When Ni at the bcc W Σ9 (114)[1-10] symmetric tilt GB (one solute atom per 0.85 nm²) is calculated with GGA-PBEsol (remark: only its sign in r2SCAN was checked against measurements), the Rice-Wang strengthening energy per solute atom (positive = strengthening, negative = embrittling), solute in its most stable site on either fracture surface is -0.45 eV.